Computed values

r2SCAN+U+rVV10 gives MnTl2CsBr5 in No. 140 a principal component of the electric field gradient at the manganese site of -1.79 ×10²¹ V/m², an EFG asymmetry (Mn) of 0.00, a Mn quadrupolar coupling constant CQ (absolute value) of 14.3 MHz and a highest NQR transition frequency for Mn of 4.29 MHz. DFT-HSE06 gives wöhlerite (NbZrCa4Na2Si4O17F) a theoretical Eg (direct) of 5.72 eV and a theoretical electronic band gap Eg with SOC included of 5.71 eV. r2SCAN+rVV10 predicts that C24H32Cl4N8O2Pt in No. 2 has a NN N–H separation of 1.02 Å, a NN H–C separation of 1.08 Å, a NN N–C separation of 1.28 Å, a NN C–O separation of 1.34 Å, a nearest-neighbour C–C distance of 1.39 Å and a NN N–Pt separation of 2.02 Å. r2SCAN+U predicts that VCeSbO6 in No. 163 has a number of electrons in occupied 5d states per Ce atom of 1.2, a cerium 5d band centre (filled states only, valence band top at zero) of -4.75 eV, a number of electrons in occupied 4f states per Ce atom of 0.9, a cerium 4f band centre (filled states only, valence band top at zero) of -2.43 eV, a number of electrons in occupied 3d states per V atom of 3.0 and a vanadium 3d band centre (filled states only, valence band top at zero) of -2.56 eV. r2SCAN+rVV10 gives ordered W0.5Mo0.5Se2 in No. 187 a valence-band hole effective mass within the ab plane of 0.82 m_e and a mh* along c of 1.2 m_e. r2SCAN+rVV10 gives Cu2Bi2SrO4Se2 in No. 139 a mean Bader charge on strontium atoms of 1.62 e, a mean Bader charge on bismuth atoms of 1.82 e, a mean Bader charge on copper atoms of 0.45 e, a mean Bader charge on oxygen atoms of -1.23 e and a mean Bader charge on selenium atoms of -0.61 e. DFT-r2SCAN predicts that Ir4La5Ca in No. 12 has an average imaginary part of the interband relative permittivity (800–2500 nm) of 30. r2SCAN+rVV10 gives BaPt2SnBi in P21/m an atomic volume of 25 Å^3/atom. r2SCAN+rVV10 predicts that TiCaSb3 in No. 57 has a number of electrons in occupied 3d states per Ti atom of 3.0, a band center ε_3d − EF of occupied Ti states of -1.76 eV, a number of electrons in occupied 5s states per Sb atom of 1.7, a band center ε_5s − EF of occupied Sb states of -9.25 eV, a number of electrons in occupied 5p states per Sb atom of 3.8 and a band center ε_5p − EF of occupied Sb states of -2.63 eV. DFT-r2SCAN predicts that Y4Ga2S in C2/m has a modulus of elasticity in shear of 42.6 GPa, a Young's modulus of 106 GPa, a Poisson's ratio ν of 0.24, a density of 5.07 g/cm3, a B of 67.1 GPa and a universal elastic anisotropy index of 1.0. DFT-r2SCAN gives Mn2SiSe4 in No. 62 a B0 of 52 GPa. r2SCAN+U predicts that tetragonal NbCeO4 has an E_VBM − E_VBM(opposite spin) of 2.96 eV and an opposite-spin conduction band edge above the CBM of 0.10 eV.